DFT results

compound; space group; functional; lattice parameter a [Å]; c-axis length [Å]; density [g/cc]; mean nearest-neighbour (NN) spacing [Å]; shortest Ti–neighbor distance in the first coordination shell [Å]; longest center-to-vertex distance in the Ti coordination polyhedron [Å]
TiMo4Cr3N8 (titanium molybdenum chromium nitride); #156; r²SCAN; 2.807; 21.77; 7.821; 2.093; 2.136; 2.140